SrLaPrCo$_2$ThO$_8$(112) surface (Cm, no. 8)
functional: r2SCAN meta-GGA
surface formation energy: 0.95 J/m2

La$_3$Cu$_4$Sn$_4$ (Immm, no. 71)
functional: r2SCAN meta-GGA
K$_0$: 77 GPa